DFT results

| formula | system | method | remark | principal ⁸⁹Y hyperfine value (smallest in size) [MHz] | principal ⁸⁹Y hyperfine value (middle in size) [MHz] | principal ⁸⁹Y hyperfine value (largest in size) [MHz] |
|---|---|---|---|---|---|---|
| bixbyite yttrium sesquioxide | V_Y–N_O complex, charge -1, spin 1/2, on the Y site with 6 O at a mean 2.28 Å, about C1 symmetry, nucleus: Y with 6 O at 2.24 to 2.33 Å, 5.0 Å from the atom with the most spin | HSE06 | this charge is never the stable one; the isotropic part lacks core polarization | -1.69 | -1.71 | -2.32 |